{"formula": "GaScP2", "sg": "No. 123", "xc": "GGA-PBE", "remark": "doubtful: the average over energy may be far from the value at the Fermi level itself, and can even change the other way", "density of states within about 0.4 eV of the Fermi level [states/eV per atom]": 0.353}
{"formula": "TaWMo2Se8", "sg": "No. 25", "case": "I_Se center (next to 1 Mo and 2 W), 1 out of 16", "xc": "r2SCAN+rVV10", "density of states within about 0.4 eV of the Fermi level [states/eV per atom]": 0.234}
{"formula": "Ti5VO10", "sg": "No. 38", "xc": "r²SCAN", "density of states within about 0.4 eV of the Fermi level [states/eV per atom]": 0.456, "spin polarisation near the Fermi level [%]": 86.99, "largest spin moment on one atom [μB]": 1.653}
{"formula": "Fe4Co3Pd", "sg": "No. 229", "case": "neutral V_Co center, 32 atoms/cell", "xc": "GGA-PBEsol", "density of states within about 0.4 eV of the Fermi level [states/eV per atom]": 0.894, "spin polarisation near the Fermi level [%]": -65.82, "largest spin moment on one atom [μB]": 2.850}
{"formula": "AgAl3", "sg": "No. 123", "case": "ε_biaxial = -1%, strain plane (001)", "xc": "MS2", "density of states within about 0.4 eV of the Fermi level [states/eV per atom]": 0.314}
{"formula": "PtPdSi", "sg": "No. 216", "case": "Fe_Pd center, 1 out of 8", "xc": "GGA-PBE", "density of states within about 0.4 eV of the Fermi level [states/eV per atom]": 0.337}
{"formula": "Hf2ZrC3", "sg": "No. 164", "case": "P_C center (next to 3 Hf and 3 Zr), 1 out of 12", "xc": "r²SCAN", "density of states within about 0.4 eV of the Fermi level [states/eV per atom]": 0.145}
{"formula": "Ti2Pd3Si2", "sg": "No. 160", "case": "Ge_Si center (11-fold site), 25% Ge-doped", "xc": "revPBE", "density of states within about 0.4 eV of the Fermi level [states/eV per atom]": 0.454}
{"formula": "TaSiCSn", "sg": "No. 25", "case": "Al_Ta center, 12.5% Al-doped", "xc": "vdW-DF-C09", "density of states within about 0.4 eV of the Fermi level [states/eV per atom]": 0.450}
{"formula": "Ag2Mg2CO", "sg": "No. 160", "case": "P_C center, biaxially strained by -0.8% in the ordered crystal's own (0001) plane, 1 out of 4", "xc": "r²SCAN", "density of states within about 0.4 eV of the Fermi level [states/eV per atom]": 0.237}
{"formula": "Au3AgIn", "sg": "No. 156", "case": "Sn_In center, 1 out of 6", "xc": "GGA-PBE", "density of states within about 0.4 eV of the Fermi level [states/eV per atom]": 0.370}
{"formula": "Hf4C3N", "sg": "No. 221", "xc": "DFT-LDA", "density of states within about 0.4 eV of the Fermi level [states/eV per atom]": 0.177, "energy of mixing from HfN and HfC in the Fm-3m structure [meV/atom]": -51.95}